First-principles data

Crystal & Symmetry & System & Method & Remark & Mean outward NN displacement Δr around the defect [Å] & Largest displacement of a host atom [Å] \\
\hline
Zr4RhCu3 & R-3m & neutral Zr vacancy (14-fold site), 32-atom cell & r2SCAN & - & -0.049 & 0.484 \\
NiAsO2 & P1 & neutral O vacancy (site 1 of 4), 32-atom cell & r2SCAN & not the ground state & 0.016 & 0.326 \\
In4P2AsSb & P-4m2 & neutral As-on-P antisite, 32-atom cell & HSE06 & - & 0.060 & 0.066 \\
Ba2Au3Sn4Ge & P-4m2 & neutral Au vacancy (5-fold site), 30-atom cell & r2SCAN & - & -0.094 & 0.136 \\